Calculated properties

## ScGeBiTe₄, neutral Ge antisite on the Te site (next to 3 Bi and 3 Ge) in a sheet, simulation box of 28 atoms
PBEsol results
remark: doubtful
electron work function: 5.78 eV

## LuAl3 [P63/mmc], Cd substituting for Al, 1 in 18
rev-vdW-DF2 results
remark: doubtful: it includes the strain energy of another functional's geometry
substitutional energy: 0.54 eV